According to r2SCAN+rVV10, Ba4GaI2Br in #10 has an interband ε2 (0.5 eV) of 28, an interband ε2 (0.75 eV) of 16, an interband ε2 (1 eV) of 11, an interband ε2 (1.25 eV) of 7.9, an interband ε2 (1.5 eV) of 5.7 and an interband ε2 (2 eV) of 4.0.